Simulation summary

r2SCAN+rVV10 run on dried a-SiO2 with strained, exposed Si and 1.4 × 10¹⁴ free OH groups per cm², band of the rock of CH3 bonded to Si (the 3rd highest in wavenumber of 3 such; one mode per cell) at the reacting site after the step O-H* + SiMe3(NMe2) → O-SiMe3* + HNMe2, 1.5 nm² cell (remark: not checked against measurements; one small patch, and a learned potential made the glass; the product may have lower forms) finished: integrated IR absorption intensity per cell, polarised along the surface normal = 0.7 km/mol